1. Ti<sub>2</sub>CF<sub>2</sub> (space group R-3m): r²SCAN+rVV10 magnetic moment 0.0 μB/atom
2. PSeCl (space group P2<sub>1</sub>/c): HSE06+D3 magnetic moment 0.0 μB/atom
3. Ti<sub>2</sub>ZrO<sub>6</sub> (space group Imma): r2SCAN meta-GGA magnetic moment 0.0 μB/atom
4. AuSmAs<sub>2</sub> (space group P4/nmm): r²SCAN+rVV10 (remark: 4f moments left out) magnetic moment 0.0 μB/atom
5. alpha-stannous sulfide (space group Pnma): vdW-DF3-opt2 magnetic moment 0.0 μB/atom
6. Ba3Tm2UO9 (space group C2/c): r2SCAN meta-GGA (remark: 4f moments left out) magnetic moment 0.0 μB/atom
7. dithallium sulfide (Tl<sub>2</sub>S) (space group P-3m1): HSE06+D3 magnetic moment 0.0 μB/atom
8. Sn<sub>2</sub>Pt<sub>3</sub>Se<sub>6</sub> (space group P3m1): HSE06 hybrid DFT magnetic moment 0.0 μB/atom